{"compound": "HfMnAs", "space_group": "Pnma, no. 62", "system": "(2 1 0) face", "method": "r2SCAN", "F adsorption energy (r2SCAN) [eV]": -2.186}
{"compound": "Ca₂PrPd₃", "space_group": "Cmmm, no. 65", "method": "r2SCAN+rVV10", "modulus of rigidity (G) [GPa]": 27, "Young's modulus (Y) [GPa]": 71}
{"compound": "NbMoO4", "space_group": "Cmmm", "method": "r2SCAN", "elongation of the equilibrium morphology": 1.14, "equilibrium morphology flatness": 1.33, "area fraction of the dominant facet family in the Wulff shape [%]": 27, "weighted surface energy of the Wulff shape [J m-2]": 1.229, "5 nm particle formation energy [eV atom⁻¹]": -2.300}
{"compound": "Al₂Te₃", "space_group": "Cc, no. 9", "method": "HSE06", "calculated band gap [eV]": 2.08, "measured": "Al2Te3 (phase not stated): band gap = 2.4 eV"}
{"compound": "TiIr₃O₈", "space_group": "Immm, no. 71", "method": "r2SCAN", "formation energy [eV atom⁻¹]": -1.50}
{"compound": "Hf₃C₂N", "space_group": "P-3m1, no. 164", "method": "PBEsol", "bulk elastic modulus [GPa]": 259}
{"compound": "Ba₂MnGe₂O₇", "space_group": "P-42₁m, no. 113", "method": "r2SCAN", "mass density [g/cm^3]": 4.87, "energy relative to competing phases [meV atom⁻¹]": -15, "cohesive energy (E_coh) [eV atom⁻¹]": 5.33}
{"compound": "CuGeAsSe", "space_group": "Pca2₁, no. 29", "method": "r2SCAN", "volume per atom [Å³/atom]": 21.7}
{"compound": "TlV₂SbO₈", "space_group": "Pnma, no. 62", "method": "HSE06", "formation energy [eV atom⁻¹]": -1.95}
{"compound": "Ca11Sn(O2)6F12", "space_group": "P1", "method": "HSE06", "calculated E_gap with SO coupling [eV]": 4.66}
{"compound": "weberite-type Ag₂NiCrF₇", "space_group": "Imma, no. 74", "method": "r2SCAN+U, with faces that a learned potential relaxed and DFT didn't", "energy of formation of a 5 nm nanocrystal based on surface slabs optimised with an ML potential instead of DFT [eV atom⁻¹]": -2.112}
{"compound": "Y6Ir5", "space_group": "Immm", "method": "r2SCAN", "modulus of rigidity (G) [GPa]": 47, "Young's modulus (Y) [GPa]": 125}
{"compound": "La₆FeSn₂", "space_group": "Fm-3m, no. 225", "method": "r2SCAN", "bulk elastic modulus [GPa]": 40}
{"compound": "TlGe3SbTe5", "space_group": "R3m", "method": "G0W0@r2SCAN, before the exciton", "calculated E_g (G0W0, no excitonic correction) [eV]": 0.67}
{"compound": "Y₃InTe₆", "space_group": "Pnnm, no. 58", "method": "r2SCAN", "modulus of rigidity (G) [GPa]": 26, "Young's modulus (Y) [GPa]": 66}
{"compound": "HfAu", "space_group": "P4/nmm, no. 129", "method": "r2SCAN", "formation energy [eV atom⁻¹]": -0.58}
{"compound": "HgZrS₂", "space_group": "P-1, no. 2", "method": "vdW-DF3-opt2", "formation energy [eV atom⁻¹]": -1.21}
{"compound": "YScSb", "space_group": "P4/nmm", "method": "r2SCAN", "mass density [g/cm^3]": 5.51, "energy relative to competing phases [meV atom⁻¹]": -49, "cohesive energy (E_coh) [eV atom⁻¹]": 4.58, "total density of states (TDOS) at E_F [per eV per atom]": 0.63}
{"compound": "La₃BiO₆", "space_group": "R-3, no. 148", "system": "P at an interstitial site", "method": "r2SCAN, against HSE06's band edges", "donor level below the CBM [eV]": 1.99, "acceptor level above the VBM [eV]": 1.88, "depth ΔE of the deepest defect level from the closer of E_c and E_v [eV]": 1.88}
{"compound": "TcFe5Ga4", "space_group": "Pmmm", "method": "r2SCAN", "bulk elastic modulus [GPa]": 145}
{"compound": "ZnIn₂GeN₄", "space_group": "I-42m, no. 121", "system": "(1 1 0) face", "method": "r2SCAN", "remark": "from the mean of two faces 0.9 eV apart", "semilocal electron affinity χ = E_vac − E_C [eV]": 4.97, "ionization potential (semilocal DFT) [eV]": 5.74}
{"compound": "Hf₃SnO₈", "space_group": "P2, no. 3", "method": "HSE06", "calculated band gap [eV]": 5.52}
{"compound": "Na2Ca3Cl8", "space_group": "R-3m", "method": "r2SCAN", "bulk elastic modulus [GPa]": 20}
{"compound": "Y₇MnIn₈Te₁₆", "space_group": "R-3m, no. 166", "method": "HSEsol", "magnetic moment [μB/atom]": 0.14}
{"compound": "Ti₃Se₂S₄", "space_group": "P3m1, no. 156", "system": "(0001) face", "method": "r2SCAN+D4", "E_surf [J m-2]": 0.14}
{"compound": "Li2SnS3", "space_group": "C2/c", "system": "(001) surface", "method": "r2SCAN+rVV10", "E_surf [J m-2]": 0.57}
{"compound": "K₂MnO₄", "space_group": "Pnma, no. 62", "method": "r2SCAN+U", "bulk elastic modulus [GPa]": 31}
{"compound": "Hf₂Se₃", "space_group": "Cc, no. 9", "system": "(3 1 -1) face", "method": "r2SCAN+rVV10", "E_surf [J m-2]": 0.92}
{"compound": "Sc3Ge7", "space_group": "Cmmm", "method": "PBEsol", "volume per atom [Å³/atom]": 17.6}
{"compound": "SnGe₂O₆", "space_group": "C2/c, no. 15", "system": "H at an interstitial site", "method": "a hydrogen-like model (on r2SCAN's band mass)", "remark": "a hydrogen-like estimate", "donor level below the CBM [eV]": 0.08, "depth ΔE of the deepest defect level from the closer of E_c and E_v [eV]": 0.08}
{"compound": "La₃BiSe₆", "space_group": "Cmc2₁, no. 36", "method": "HSE06", "calculated band gap [eV]": 2.03}
{"compound": "Cu₂HgSnS₄", "space_group": "I-42m, no. 121", "method": "r2SCANh", "magnetic moment [μB/atom]": 0.00}